formula  symmetry  case  method  out-of-plane strain normal to (001) [%]
MnZnTe2  P-4m2  +1.5% biaxial strain in the (001) plane  PBEsol  -1.891
RbMnTe2  I-4m2  -1.5% biaxial strain in the (001) plane  PBEsol  2.784
NbP  I41md  -0.5% biaxial strain in the (001) plane  PBEsol  0.571
Sr2CdAlBi4  I-4m2  -1.5% biaxial strain in the (001) plane  PBE  2.077
SnSi2Ge3  I-4m2  +0.75% biaxial strain in the (001) plane  PBEsol  -0.611
FePt2Ni3  P4/mmm  -2% biaxial strain in the (001) plane  PBEsol  2.561
HfZrO4  P-4m2  -1.6% biaxial strain in the (001) plane  PBEsol  0.749
FeCo6Pt7  P4/mmm  -0.5% biaxial strain in the (001) plane  PBE  0.544
TaNbRu2  P4/mmm  +1.6% biaxial strain in the (001) plane  PBEsol  -1.828
Pb2CuTeO6  I4/m  +2% biaxial strain in the (001) plane  r2SCAN  -2.919
BaCaRuO4  I4mm  -2% biaxial strain in the (001) plane  PBEsol  1.307
Pb3ZrNb2O9  P4/mmm  +2% biaxial strain in the (001) plane  r2SCAN  -1.202